DFT results

crystal	space group	method	result
(10-1)-oriented Sc<sub>3</sub>BiS<sub>6</sub> surface	P2<sub>1</sub>/m, No. 11	r²SCAN+rVV10	surface energy 0.6 J/m^2
SnInS<sub>3</sub>	P-31m, No. 162	Boltzmann equation in r²SCAN+rVV10	off-diagonal fraction κ<sub>OD</sub>/κ<sub>L</sub> at 300 K (BTE, r2SCAN) 4.21 %; maximum-to-minimum directional phonon thermal conductivity ratio at 300 K from vdW-corrected r²SCAN 4.85; minimum principal component of κ<sub>ph</sub>(300 K) from the BTE at the r²SCAN level 1.17 W m⁻¹ K⁻¹; mean fractional phonon linewidth ⟨Γ/ω⟩ at T = 300 K from vdW-corrected r²SCAN 2.5 %; directionally averaged lattice thermal conductivity κ<sub>L</sub> at 300 K from the r2SCAN phonon BTE 4.18 W m⁻¹ K⁻¹
Zr<sub>6</sub>CN<sub>2</sub>	P-31m, No. 162	r²SCAN, from the optical spectrum	ω<sub>p</sub>,intra 3.08 eV
Mg<sub>3</sub>SeS<sub>2</sub>	P-3m1, No. 164	r²SCAN+rVV10	calculated minimum vertical gap between the valence and conduction bands 3.67 eV
LuAgSe2	P212121	HSE06 hybrid DFT	calculated E<sub>g</sub> 2.1 eV
AlGa<sub>7</sub>As<sub>8</sub>	F-43m, No. 216	AMSET without the carriers' screening of phonons (r²SCAN's bands fitted to HSE06's, with spin-orbit coupling)	μ<sub>p</sub> at 600 K from AMSET 116 cm²/(V s); peak thermoelectric power factor (PF) for holes calculated with AMSET at 600 K 38.8 μW/(cm K²); thermoelectric power from AMSET for 10¹⁹ holes/cm³ at 600 K 365 μV/K; peak p-type ZT at 600 K with an assumed lattice thermal conductivity 1.05; second-best-axis μ<sub>p</sub> at 600 K computed with AMSET 116 cm²/(V s); hole POP scattering rate at 600 K (undoped crystal) 28.9 per ps
Al<sub>2</sub>Ra<sub>4</sub>O<sub>7</sub>	P2<sub>1</sub>/c, No. 14	HSE06 hybrid DFT	calculated E<sub>g</sub> 4.7 eV
Sn<sub>2</sub>BeMgP<sub>4</sub>	I-4, No. 82	Boltzmann equation in r²SCAN	off-diagonal fraction κ<sub>OD</sub>/κ<sub>L</sub> at 300 K (BTE, r2SCAN) 0.26 %; highest-to-lowest directional ratio of lattice thermal conductivity κ<sub>l</sub> at 300 K obtained by solving the BTE with r2SCAN force constants 1.04; minimum principal component of κ<sub>ph</sub>(300 K) from the BTE at the r²SCAN level 20.09 W m⁻¹ K⁻¹; average phonon broadening relative to mode frequency at 300 K from the BTE with the r2SCAN functional 0.47 %; average lattice thermal conductivity at 300 K (r2SCAN) 20.6 W m⁻¹ K⁻¹
(100)-oriented alpha-La<sub>2</sub>S<sub>3</sub> surface	-	r2SCAN meta-GGA	surface energy 0.5 J/m^2
AuAgTa<sub>6</sub>	Pm-3, No. 200	r2SCAN meta-GGA	mean atomic volume 18 Å³ per atom
Al<sub>2</sub>BeSiN<sub>4</sub>	Pmn2<sub>1</sub>, No. 31	HSE06 hybrid DFT	calculated minimum vertical gap between the valence and conduction bands 6.49 eV
freieslebenite (PbAgSbS<sub>3</sub>)	-	r2SCAN meta-GGA	formation energy from the elements -0.4 eV/atom